First-principles data

* a-Al2O3 (7.2 OH/nm²), HfCl4 adsorbed on a full inhibitor layer of bis(dimethylamino)dimethylsilane (bound by SiMe2(NMe2)2 + H* → SiC4H12N* + C2H7N; 1.8 per nm²), 1.11 nm² supercell: r2SCAN+rVV10 (remark: not checked against measurements; includes a rearrangement of the surface; one patch of a glass that a learned potential made; the slab has a lower form) molecular adsorption energy, E(surface + molecule) − E(surface) − E(molecule) -1.46 eV
* amorphous In-Ga oxide (In:Ga = 3:1), O atom (bonded to 3 In at 2.06 to 2.10 Å), defect-free, quenched sample 4: r2SCAN with semicore states (remark: such values missed their lab check; a learned potential made the glass) ¹⁷O NMR quadrupolar coupling parameter C_Q 4.43 MHz